Simulation summary

formula	symmetry	system	theory	remark	result
amorphous In-Zn oxide (In:Zn = 5:1)	-	O atom (bonded to 4 In; 2.89 Å from the defect) at interstitial H (charge +1; as a hydroxyl; nearest metals In at 2.5 Å, In at 2.6 Å, In at 2.7 Å, In at 2.9 Å and In at 3.0 Å)	LAK on r²SCAN geometries	such values missed their lab check; a learned potential made the glass	C_Q(¹⁷O) 2.98 MHz
molybdenum	Im$\bar{3}$m	Pb_Mo at the unstable stacking fault along the 1/2[1$\bar{1}$1] slip path on (110)	RPBE on r²SCAN geometries	not checked against measurements	segregation energy at the site closest to the fault plane (negative = bound) -0.911 eV
an isolated pair of neutral Al and Kr atoms	-	lowest electronic state found, relative to the separate atoms	scalar-relativistic CCSD(T)	not checked against measurements	V(r = 2.2 Å) 1.643 eV; V(r = 2.4 Å) 0.916 eV; V(r = 2.6 Å) 0.510 eV; V(r = 2.8 Å) 0.276 eV; V(r = 3 Å) 0.141 eV; V(r = 3.25 Å) 0.053 eV
bare Cu(111) surface	-	surface Cu atom (bonded to 9 Cu, and to Ge of the adsorbate; 0.1 Å below the adsorbate-free surface's top heavy atom) beside reacted GeBr4 (split into Br2Ge (on Cu) and 2 × Br (on Cu)), at a coverage of 1.14/nm²	RPBE ΔSCF on r²SCAN+rVV10 geometries	its lab check passed, but had no case like this; other products may be lower	Cu 2p3/2 core-electron binding energy (CEBE) from E$_F$ on a scale anchored to one measured line 933.12 eV; Cu 2p3/2 binding energy shift relative to the substrate peak 0.31 eV
bimolecular oxidative-addition reaction between CuI(g) and HCl(g) producing CuHClI(g)	-	-	PW6B95-D3(BJ)//ωB97X-D3(BJ)	the same calculation in ωB97M-V missed its lab check on activation energies	activation enthalpy ΔH‡ at 298 K for the triplet pathway from isolated reactants 229.4 kJ mol⁻¹
m-ZrO$_2$($\bar{1}$11) fluorinated to 18.0 F per nm²	-	ligand transfer F* + AlCl(CH3)2 → CH3* + AlFCl(CH3), which hands CH3 to a top Zr atom (originally bonded to 5 F and 3 O), 1.33 nm² surface cell	transition-state theory on HSE06-D3(BJ)//r²SCAN+rVV10	r2SCAN+rVV10 missed its lab check on barriers; a higher saddle may lie on the way; a lower path may exist; the barrier may be largely the molecule's release from another site; the products lie above the transition state; the starting site has a lower form; the surface is metastable, as it has a lower form	log10 of the rate of passing over the activation barrier in s⁻¹ per available site, gas reactant at 1 Torr, 350 °C 1.0; base-10 logarithm of the forward rate constant in s⁻¹ at 150 °C, with the adsorbed state as the initial state -3.0; base-10 logarithm of the forward rate constant in s⁻¹ at 250 °C, with the adsorbed state as the initial state -0.2; base-10 logarithm of the forward rate constant in s⁻¹ at 350 °C, with the adsorbed state as the initial state 1.7
tetragonal (P42/nmc) HfO2 with Lu on 6.25% of the cation sites and Ta on 6.25% of the cation sites	-	stress-free, one quasi-random Hf28Lu2Ta2O64 cell	HSE06	not checked against measurements; the tetragonal cell is distorted, and is tetragonal only on average	theoretical band gap (counting any defect levels) 5.74 eV
gas-phase dissociation SiMe2(iPr) → SiMe(iPr) + CH3	-	-	ωB97M-V//ωB97X-D3(BJ)	not checked against measurements	ΔE$_{diss}$(0 K) 2.61 eV
the gas-phase dissociative ionization e⁻ + CI3 → CI2⁺ + I + 2 e⁻	-	-	B2GP-PLYP-D3(BJ)//ωB97X-D3(BJ)	not checked against measurements	thermochemical threshold E$_{th}$(0 K) 10.00 eV
AlF_ads → Al_ads + F_ads on the (111) surface of iridium	-	-	rev-vdW-DF2	this method missed its lab check	E$_{TS}$ − E$_{IS}$, with the adsorbed reactant as initial state 2.52 eV; apparent activation energy relative to the gas-phase reactant -0.88 eV
gaseous NbF2Cl2	-	name: dichlorodifluoroniobium	ωB97X-D3(BJ)	-	zero-point energy correction 0.183 eV; lowest harmonic vibrational wavenumber 70 cm-1; largest harmonic wavenumber 718 cm-1
the gas-phase reaction BF2Cl → BF2 + Cl	-	-	a collision-limit estimate on ωB97M(2)//PBE0-D3(BJ)	not checked against measurements	maximum possible log10 k∞ at 200 °C, k∞ in s⁻¹ -39.3; maximum possible log10 k∞ at 300 °C, k∞ in s⁻¹ -29.5; maximum possible log10 k∞ at 400 °C, k∞ in s⁻¹ -22.6
non-crystalline InGaZnO$_4$ formed by cooling at 270 kelvin per picosecond	-	Zn atom (bonded to 3 O; 2.67 Å from the defect) at interstitial H (charge -1; as a hydroxyl; nearest metals Ga at 2.6 Å, Zn at 2.6 Å, Ga at 2.7 Å, Zn at 2.7 Å and In at 3.0 Å)	r²SCAN	such values missed their lab check; a learned potential made the glass; it may ionize in a larger cell; metals trap two of the electrons, and in HSE06 such forms are almost never as stable as charge +1; includes a lasting rearrangement of the glass	⁶⁷Zn NMR quadrupolar coupling parameter C_Q 35.2 MHz; quadrupolar asymmetry parameter η$_Q$ 0.78
a-In-Zn-O (cation ratio In:Zn = 1:2)	-	Zn atom (neighbours O at 1.97, 1.98, 2.03 and 2.11 Å; nearest metal Zn at 2.90 Å; 3.22 Å from the defect) at interstitial H (charge 0; as H on metal; nearest metals Zn at 1.8 Å, Zn at 1.8 Å, In at 3.0 Å, In at 3.1 Å and Zn at 3.2 Å)	LAK on r²SCAN geometries	a learned potential made the glass; the structure isn't a minimum in HSE06; the isotropic part lacks core polarization; this form is never the stable one in HSE06	isotropic ⁶⁷Zn hyperfine coupling constant -7.3 MHz; ⁶⁷Zn hyperfine tensor eigenvalue closest to zero -6.4 MHz; intermediate-magnitude ⁶⁷Zn A-tensor principal component -7.2 MHz; zinc-67 principal hyperfine parameter A of largest magnitude -8.2 MHz
titanium diboride	P6/mmm	substitutional copper impurity at the titanium site (CuTi), element-rich limits at μ$_i$ = μ$_i$(pure element) or where a vacancy formation energy reaches zero, other compounds neglected	PBEsol on r²SCAN geometries	not checked against measurements; may not be converged with the cell's size	E$_{sol}$(Cu), Ti-rich, μ_Cu = E$_{bulk}$(Cu) 5.20 eV; E$_{sol}$(Cu), B-rich, μ_Cu = E$_{bulk}$(Cu) 1.82 eV
tungsten disilicide	I4/mmm	C11b-type, stress-relaxed [001] tensile test, constant hydrostatic P = 8 GPa, stress and strain referenced to the unstretched crystal at P	r²SCAN	past the first instability in r2SCAN	transverse strain along [100] at 10% tensile strain -1.8 %; transverse strain along [100] at 12.5% tensile strain -2.2 %; transverse strain along [100] at 15% tensile strain -2.6 %; transverse strain along [100] at 17.5% tensile strain -3.0 %; transverse strain along [100] at 20% tensile strain -3.4 %; transverse strain along [100] at 22.5% tensile strain -3.8 %